Computed values

compound; space group; case; functional; remark; result
CaPt3PdB; No. 191; neutral platinum on the palladium site (PtPd), 36-atom cell; r²SCAN; -; "average outward movement of the atoms coordinating the defect site -0.015 Å; maximum change in position of a host atom 0.064 Å"
Sr3Bi2S4Te2; R-3m; neutral Bi-on-Te antisite, 33-atom cell; r²SCAN+D3(BJ); -; "average outward movement of the atoms coordinating the defect site -0.121 Å; maximum change in position of a host atom 0.125 Å"
Y2PtSi; No. 38; neutral silicon vacancy (VSi), 24-atom cell; r²SCAN; doubtful: the result may have an error that comes from the set-up or the analysis; average outward movement of the atoms coordinating the defect site 0.066 Å
Mg2Ga3AlO8; No. 12; neutral oxygen vacancy (VO) (next to 1 Al, 2 Ga and 1 Mg), 28-atom cell; r²SCAN; -; "average outward movement of the atoms coordinating the defect site -0.015 Å; maximum change in position of a host atom 0.244 Å"